formula, space group, method, result
SrNiCu₂, R3m, DFT-r2SCAN, mean density of states in a window of roughly ±0.2 eV centred on E_F 0.454 states/eV per atom; mean Fermi speed 5.496 10⁵ m/s
Zr₂Nb₃MoN₆, Amm2, DFT-HSE06, mean density of states in a window of roughly ±0.4 eV centred on E_F 0.259 states/eV per atom